Formula, Symmetry, Method, Volume [Å³/atom]
NaIn2ClBr2, I4/mmm, PET-MAD-S 1.6 (machine-learned potential), 33.0